{"compound": "Pb5S2Se3", "space_group": "Immm", "method": "PET-OMat-S (machine-learned potential)", "formation energy from the elements [eV/atom]": -0.56}
{"compound": "BaTeSe (100)", "space_group": "#44", "system": "t_film = 8.7 Å", "method": "HSE06 hybrid DFT", "calculated electronic band gap [eV]": 0.00}
{"compound": "Pd3Al", "space_group": "#221", "method": "MACE-MPA-0 (machine-learned potential)", "shear modulus (VRH average) [GPa]": 55.72, "Young's modulus (Voigt–Reuss–Hill average) [GPa]": 148.5, "elastic modulus C11 [GPa]": 189.3, "elastic modulus C12 [GPa]": 127.5, "elastic modulus C44 [GPa]": 82.60, "Poisson's ratio from the Hill-averaged bulk and shear moduli": 0.333}
{"compound": "BaCaZn", "space_group": "#129", "system": "Cu dopant on a Zn site, on 1 of 8 sublattice sites", "method": "r²SCAN+D4", "D(E) averaged from about 0.4 eV below to about 0.4 eV above EF [states/eV per atom]": 0.896}
{"compound": "In4Ga3BP8", "space_group": "P2", "system": "neutral In vacancy (site 2 of 4), 32-atom cell", "method": "DFT (PBEsol)", "remark": "doubtful", "net spin magnetisation per cell [μB]": 0.174, "maximum spin magnetic moment on a single atom [μB]": 0.025}
{"compound": "PbS (lead(II) sulfide)", "space_group": "#194", "system": "(11-20)-oriented surface, t_film = 8.1 Å", "method": "r2SCAN meta-GGA", "EA [eV]": 3.40, "lab value": "PbS (Fm-3m): electron affinity = 4.6 eV (300 K)"}
{"compound": "Ca2GdYLi4Pb4", "space_group": "#12", "method": "PET-OMat-S (machine-learned potential)", "shear modulus (VRH average) [GPa]": 26.80, "Young's modulus (Voigt–Reuss–Hill average) [GPa]": 64.47, "maximum zone-centre phonon frequency ω_max of the modelled cell [cm^-1]": 367.7, "energy of mixing ΔE_mix (reference states: CaYLi2Pb2 and CaGdLi2Pb2, both in space group P-3m1) [meV per atom]": 0.174, "Poisson's ratio from the Hill-averaged bulk and shear moduli": 0.203, "longitudinal acoustic velocity (polycrystalline average) [km s⁻¹]": 3.354}
{"compound": "Ba3Sc4O9", "space_group": "#166", "method": "B1WC", "calculated electronic band gap [eV]": 4.83}
{"compound": "YCu2BiO2Se2", "space_group": "P4mm", "system": "P substituting for Se (site 1 of 2), 1 in 8", "method": "DFT-LDA", "remark": "doubtful", "net spin magnetisation per cell [μB]": 0.208, "maximum spin magnetic moment on a single atom [μB]": 0.065}
{"compound": "Au2GeBi2", "space_group": "#2", "method": "HSE06 hybrid DFT", "remark": "doubtful: it includes the strain energy of another functional's geometry", "formation energy from the elements [eV/atom]": 0.08}
{"compound": "Ru3PtPd2Si3", "space_group": "#6", "system": "neutral antisite Ru on the Si sublattice (site 3 of 3), 36-atom host supercell, chemical potentials taken from the elemental phases", "method": "HSE06 hybrid DFT", "remark": "doubtful: it includes the strain energy of another functional's geometry", "formation energy E_f [eV]": 3.41}
{"compound": "InGa2P3 (100)", "space_group": "#5", "system": "t_film = 17.7 Å", "method": "HISS+SOC", "EA [eV]": 3.80}
{"compound": "Na10AsPO8Te2", "space_group": "#115", "method": "HSE06 hybrid DFT", "electron effective mass m* [m_e]": 0.36}
{"compound": "Ag2In", "space_group": "#62", "method": "HISS", "D(E) averaged from about 0.4 eV below to about 0.4 eV above EF [states/eV per atom]": 0.236}
{"compound": "ZrAuIn", "space_group": "P63mc", "system": "(11-20) surface, 9.1 Å film", "method": "PET-OMAD-S (machine-learned potential)", "surface energy [J/m²]": 1.47}
{"compound": "SnC7", "space_group": "#215", "method": "HISS", "electron effective mass m* [m_e]": 0.44}
{"compound": "SrB2C2", "system": "film with its surfaces parallel to the (100) planes, ~8 Å thick ({110} of the parent tetragonal lattice)", "method": "r2SCAN meta-GGA", "EA [eV]": 3.22}
{"compound": "Pt2Ni2Cu5Al", "space_group": "C2", "method": "r2SCAN meta-GGA", "smallest interatomic separation [Å]": 2.466}
{"compound": "TiMo5Ge2", "space_group": "#115", "system": "neutral vacancy on the Mo sublattice (next to 2 Ti), 32-atom host supercell, chemical potentials taken from the elemental phases", "method": "DFT (PBEsol)", "formation energy E_f [eV]": 2.27}
{"compound": "Nb5Ga3 (101)", "space_group": "#140", "system": "t_film = 4.5 Å", "method": "r²SCAN+SOC", "vacuum work function [eV]": 4.14}
{"compound": "Ag2Cu3Al8", "space_group": "Cmmm", "method": "r2SCAN meta-GGA", "unit-cell edge length a [Å]": 8.298, "cell parameter along the b axis [Å]": 12.13, "c [Å]": 4.156, "density ρ [g cm⁻³]": 4.941, "mean NN distance [Å]": 2.537, "smallest interatomic separation [Å]": 2.513}
{"compound": "Co2GaGe", "space_group": "Fm-3m", "method": "HSE06 hybrid DFT", "D(E) averaged from about 0.2 eV below to about 0.2 eV above EF [states/eV per atom]": 0.253, "spin polarization near the Fermi level [%]": -7.42, "maximum spin magnetic moment on a single atom [μB]": 1.081}
{"compound": "MgGa2GeO6 (100)", "space_group": "#15", "system": "t_film = 8.3 Å", "method": "r2SCAN meta-GGA", "surface energy [J/m²]": 0.31}
{"compound": "MgZr3Co2 (101)", "space_group": "#123", "system": "t_film = 11.8 Å", "method": "DFT (PBEsol)", "mean NN distance [Å]": 2.649, "vertical distance between the film's topmost and bottommost nuclei [Å]": 10.23, "smallest interatomic separation [Å]": 2.462}